Calculated properties

* amorphous InGaZnO4, O atom (of those within 4 Å) whose 1s level changes most at an O vacancy (charge +2): LAK with a full core hole on r²SCAN geometries (remark: such values missed their lab check; a learned potential made the glass; some sites include a lasting rearrangement of the glass) scatter (1σ) of the shift of the centroid of the O K-edge absorption (over 64 sites) 0.28 eV, shift of the centroid of the O K-edge absorption (relative to the same atom without the defect, mean over the 3 sites where it's bonded to 2 Ga and 2 Zn) -0.08 eV, shift of the centroid of the O K-edge absorption (relative to the same atom without the defect, mean over the 4 sites where it's bonded to 2 In and 1 Ga) -0.23 eV, shift of the centroid of the O K-edge absorption (relative to the same atom without the defect, mean over the 9 sites where it's bonded to 2 In, 1 Ga and 1 Zn) -0.02 eV, shift of the centroid of the O K-edge absorption (relative to the same atom without the defect, mean over the 6 sites where it's bonded to 3 In and 1 Ga) -0.31 eV, shift of the centroid of the O K-edge absorption (relative to the same atom without the defect, mean over the 4 sites where it's bonded to 3 In and 1 Zn) -0.09 eV
* alpha-quartz O2Si, defect pair of a hafnium atom occupying a silicon lattice site and a carbon atom occupying a silicon lattice site, charge state 0: DFT-r2SCAN Bader charge of Si (one atom 3.2 Å from the defect's centre) 3.23 e, Bader charge of Si (one atom 3.5 Å from the defect's centre) 3.22 e, Bader charge of Si (one atom 3.7 Å from the defect's centre) 3.22 e, Bader charge of Si (one atom 3.8 Å from the defect's centre) 3.23 e, Bader charge of Si (one atom 4.1 Å from the defect's centre) 3.22 e, Bader charge of O (one atom 4.1 Å from the defect's centre) -1.61 e